Simulation summary

Compound & Space group & Functional & Magnitude of C$_{Q}$(Ir) [MHz] & Highest pure quadrupole resonance frequency of iridium [MHz] \\
\hline
SrNpIrO6 & P-31c & r2SCAN+U & 528 & 265 \\